DFT results

With DFT-PBEsol, we obtain for tetragonal LiAg3 [#139] (+1% biaxial strain in the (001) plane) an ε⊥ (normal to the (001) plane) of -1.350 %.